Computed values

Q: What does HISS give for a C dangling bond (three Si back bonds) near the interface of SiO2 with the polar faces of 4H-SiC (0.8 Å into the 4H-SiC from interface 2, the C face, (000-1), of 4H-SiC against SiO2, total charge 0, reaction: C• + H2 → C-H + H) (remark: one path at one site in one model; the same calculation in HSE06 missed its lab check)?
A: The energy of the initial state relative to the neutral dangling bond alone and H2 in the gas is 0.38 eV, the energy of the transition state relative to the neutral dangling bond alone and H2 in the gas is 0.62 eV and the reaction energy from separated reactants to separated products is 0.05 eV.

Task: estimate the HSE06 result for threefold-coordinated Si atom bonded to two Si and one O, close to the SiO2/Si(001) interface (1.2 Å into the Si from interface 1, total charge 0, reaction: Si• + H2 → Si-H + H) (remark: one path at one site in one model; the released atom ends up bonded, not free; this method missed its lab check).
Answer: energy of the initial state relative to the neutral dangling bond alone and H2 in the gas 0.13 eV, energy of the transition state relative to the neutral dangling bond alone and H2 in the gas 1.00 eV, energy of the final state relative to the neutral dangling bond alone and H2 in the gas -0.27 eV and reaction energy from separated reactants to separated products 0.90 eV

Task: estimate the LC-ωPBE result for a Si dangling bond (backed by three O) near the interface of nitrided SiO2 on Si0.75Ge0.25(110) strained to Si (6.1 Å into the amorphous SiO2 from interface 1, total charge 0, reaction: Si• + H2 → Si-H + H) (remark: one path at one site in one model; the same calculation in HSE06 missed its lab check).
Answer: energy of the initial state relative to the neutral dangling bond alone and H2 in the gas 0.04 eV, energy of the transition state relative to the neutral dangling bond alone and H2 in the gas 0.56 eV, energy of the final state relative to the neutral dangling bond alone and H2 in the gas 0.32 eV and reaction energy from separated reactants to separated products 0.28 eV

Task: estimate the HISS result for an unsaturated bond on a Si atom bonded to three N atoms, close to the interface of Si3N4 on the polar faces of GaN (5.1 Å into the amorphous Si3N4 from interface 2, the N face, (000-1), of GaN against Si3N4, total charge 0, reaction: Si• + H2 → Si-H + H) (remark: one path at one site in one model; not checked against measurements).
Answer: energy of the initial state relative to the neutral dangling bond alone and H2 in the gas 0.36 eV, energy of the transition state relative to the neutral dangling bond alone and H2 in the gas 0.81 eV, energy of the final state relative to the neutral dangling bond alone and H2 in the gas 0.60 eV and reaction energy from separated reactants to separated products 0.43 eV